First-principles data

According to PET-MAD-S 1.6 (machine-learned potential), the (11-20) facet of silver subfluoride (Ag2F) (6.1 Å slab) has a surface energy of 0.78 J/m².
According to Stillinger-Weber (force field), the (010) facet of CdHg2Zn3Se6 (space group Cm, #8) (6.3 Å slab) has a surface energy of 0.70 J/m².
According to PET-OMat-S (machine-learned potential), the (110) facet of rock-salt NaCl (space group Fm-3m, #225) (14.1 Å slab) has a surface energy of 0.32 J/m². As measured, NaCl (Fm-3m) has a surface energy of 0.3 J/m² (experimental).
According to GGA-PBE, the (010) facet of ordered Hf0.5Ti0.5Si2 (space group Amm2, #38) (7.2 Å slab) has a surface energy of 1.92 J/m².
According to GGA-PBE, the (10-10) facet of C14 HfAl2 (4.5 Å slab) (remark: doubtful: it includes the strain energy of another functional's geometry) has a surface energy of 1.77 J/m².
At the GGA-PBE level, the (11-20) surface of NbSiC2 (space group R3m) (6.4 Å film) shows a surface energy of 1.69 J/m².
At the r²SCAN level, the (11-20) facet of V2CSi (space group R-3m, #166) (5.7 Å slab) shows a surface energy of 2.37 J/m².
According to GGA-PBEsol, the (110) facet of rutile (TiO2) (13.0 Å slab) has a surface energy of 0.53 J/m². As measured, TiO2 (rutile, P42/mnm) has a mean surface energy of 2.2 J/m² (calorimetry).
According to GGA-PBE, the (100) facet of Li2Au5 (space group C2/m, #12) (9.4 Å slab) has a surface energy of 0.61 J/m².
At the GGA-PBE level, the (010) facet of FeNiB2 (space group Pmc2_1, #26) (7.8 Å slab) (remark: doubtful: it includes the strain energy of another functional's geometry) shows a surface energy of 2.73 J/m².
At the GGA-PBEsol level, the (001) surface of IrCoSi2 (space group P21) (13.9 Å film) (remark: doubtful: it includes the strain energy of another functional's geometry) shows a surface energy of 1.83 J/m².
According to GGA-PBEsol, the (11-20) facet of ordered CdS0.2Te0.8 (space group R3m, #160) (4.5 Å slab) has a surface energy of 0.22 J/m².
According to GGA-PBEsol, the (010) surface of Ni2Ge (space group Pnma) (3.8 Å film) has a surface energy of 1.85 J/m².
At the WC level, the (100) facet of Ta2NbAl9 (space group C2/m, #12) (4.2 Å slab) (remark: doubtful: it includes the strain energy of another functional's geometry) shows a surface energy of 2.46 J/m².
At the PET-OMAD-S (machine-learned potential) level, the (0001) surface of WPb2 (space group P6222) (10.2 Å film) shows a surface energy of 0.53 J/m².
At the GGA-PBEsol level, the (001) facet of PtAs2 (space group C2/m, #12) (11.0 Å slab) shows a surface energy of 0.83 J/m².